Calculated properties

Crystal; System; Method; Remark; Result
(Ge, Ti)-codoped t-ZrO₂ (P42/nmc) with dopants on 3.12% and 3.12% of cation sites, respectively; stress-free, one quasi-random Zr30GeTiO64 cell; r2SCAN; "the same calculation in r2SCAN+rVV10 missed its lab check; the cell is held, and may deform if free"; "orientationally averaged static dielectric constant, clamped cell 50.2; minimum principal static dielectric constant (clamped, constant strain) 18.8; middle principal static relative permittivity at fixed strain 64.7; largest principal static relative permittivity ε^S 67.2"
Si(001)-2x1:Cl containing one Ge atom in the subsurface position right below the reaction site; "reaction H2(g) + Cl* → H* + HCl(g) (exchange with a surface group; the two bonds swap partners) at a surface Si atom, 2.36 nm² cell"; RPBE//r2SCAN+rVV10; not checked against measurements; "activation barrier from the adsorbed state 2.36 eV; ETS − E(separated reactants) 2.36 eV; energy barrier of the reverse surface reaction, from adsorbed products 1.82 eV"